clean (0001) facet of Ru, reaction Ru(tmm)(CO)3 → Ru(tmm)(CO)3* (between the inhibitors; Ru(tmm)(CO)3 = tricarbonyl(trimethylenemethane)ruthenium) at a full inhibitor layer of (dimethylamino)dimethyl(octyl)silane (bound by SiMe2(nOct)(NMe2) → SiC12H28N* + ½ H2; 1.9 per nm²), 1.57 nm² of surface per supercell by optB88-vdW//r²SCAN+rVV10 (remark: not checked against measurements; the top may be a constrained point on the way into the layer) -> transition-state energy (relative to the separated reactants) -0.62 eV, activation barrier (from the adsorbed state) 0.56 eV
TiN (100), bare, reaction Ru(cymene)(chd) → Ru(chd)* + cymene* (Ru(cymene)(chd) = (1,3-cyclohexadiene)(p-cymene)ruthenium) at a full inhibitor layer of acetylacetone (enol) (bound by Hacac → C5H7O2* + ½ H2; 3.4 per nm²), less one molecule per cell,, 1.78 nm² of surface per supercell by rev-vdW-DF2//r²SCAN+rVV10 (remark: not checked against measurements; from a constrained structure, not a true saddle) -> transition-state energy (relative to the separated reactants) 4.89 eV, shift of the transition-state energy by the inhibitor (inhibited less uninhibited surface, each at its best site) 4.86 eV
amorphous HfO2 with 6.7 OH per nm², reaction O-[C4H12NSi]* + MoCl5 → O-MoCl4* + [C4H12NSi]Cl at a full inhibitor layer of bis(dimethylamino)dimethylsilane (bound by SiMe2(NMe2)2 + H* → SiC4H12N* + C2H7N; 1.7 per nm²), less one molecule per cell,, 1.19 nm² cell by rev-vdW-DF2//r²SCAN+rVV10 (remark: not checked against measurements; one patch of a glass that a learned potential made) -> transition-state energy (relative to the separated reactants) 0.01 eV, reaction energy (from the separated reactants to the adsorbed products) -0.67 eV, reaction energy (from the separated reactants to the separated products) -0.69 eV
clean (111) facet of Cu, reaction HfCp2Me2 → HfC11H13* + CH3* (HfCp2Me2 = bis(cyclopentadienyl)dimethylhafnium) at a full inhibitor layer of acetic acid (bound by AcOH → C2H3O2* + ½ H2; 6.7 per nm²), less one molecule per cell,, 1.48 nm² of surface per supercell by optB88-vdW//r²SCAN+rVV10 (remark: not checked against measurements; an unconfirmed saddle; the inhibitors move aside, over an unknown barrier) -> transition-state energy (relative to the separated reactants) 1.03 eV, activation barrier (from the adsorbed state) 1.77 eV, shift of the transition-state energy by the inhibitor (inhibited less uninhibited surface, each at its best site) 1.07 eV
clean (110) facet of W, reaction HfCp(NMe2)3 → C11H22HfN3* + H* (by C-H scission; HfCp(NMe2)3 = (cyclopentadienyl)tris(dimethylamido)hafnium) at a full inhibitor layer of butanethiol (bound by BuSH → C4H9S* + ½ H2; 6.1 per nm²), less one molecule per cell,, 1.48 nm² of surface per supercell by optB88-vdW//r²SCAN+rVV10 (remark: not checked against measurements; from a constrained structure, not a true saddle; the reference layer relaxed to a lower form) -> transition-state energy (relative to the separated reactants) 4.50 eV, activation barrier (from the adsorbed state) 5.34 eV, shift of the transition-state energy by the inhibitor (inhibited less uninhibited surface, each at its best site) 7.03 eV
amorphous SiO2 with 4.1 OH per nm², reaction O-[C3H9Si]* + Mo(MeCp)(CO)2(NO) → O-Mo(CO)2(NO)* + [C3H9Si]MeCp (Mo(MeCp)(CO)2(NO) = dicarbonyl(methylcyclopentadienyl)(nitrosyl)molybdenum) at a full inhibitor layer of (dimethylamino)trimethylsilane (bound by SiMe3(NMe2) + H* → SiC3H9* + C2H7N; 2.8 per nm²), 1.45 nm² cell by rev-vdW-DF2//r²SCAN+rVV10 (remark: not checked against measurements; from a constrained structure, not a true saddle; one patch of a glass that a learned potential made; the slab has a lower form) -> transition-state energy (relative to the separated reactants) 3.73 eV, activation barrier (from the adsorbed state) 4.23 eV